Computed values

BiGeTaO6 [Cc, no. 9] by r²SCAN+rVV10 → formation energy -2.23 eV/atom
ThBa2NaAs3 [Cc, no. 9] by r²SCAN+rVV10 → formation energy -1.25 eV/atom
CaCdSe2O6 [R-3, no. 148] by r2SCAN meta-GGA → formation energy -1.44 eV/atom
Lu2YbTe4 [Cm, no. 8] by r²SCAN+rVV10 → formation energy -1.60 eV/atom
Hg3Te2Cl2 [I213, no. 199] by r2SCAN meta-GGA → formation energy -0.54 eV/atom
PbS2O6 [R-3, no. 148] by r²SCAN+rVV10 → formation energy -1.38 eV/atom
Mn3O4 [Cmmm] by r2SCAN meta-GGA → formation energy -1.96 eV/atom [observed: Mn3O4 (I41/amd): formation enthalpy = -1382 kJ/mol]
Tl3SbTeSe2 [P31] by r²SCAN+rVV10 → formation energy -0.35 eV/atom